[PBE+U] Li₄Gd₇Zn₄Si₁₀ (Cmmm): atomic volume = 19 Å³/atom